SbGa3Se4TeS (Cm)
functional: vdW-DF-C09
remark: doubtful: it includes the strain energy of another functional's geometry
ΔE$_{mix}$ vs. Cm SbGa$_3$Se$_4$Te$_2$ and Cm SbGa$_3$Se$_4$S$_2$: 18.75 meV atom⁻¹